Simulation summary

In2Al2P2SbAs in Pm was studied in revPBE (remark: doubtful: it includes the strain energy of another functional's geometry), where its ΔH_mix relative to InAlPAs (R3m) and InAlPSb (R3m) equals 7.540 meV/atom.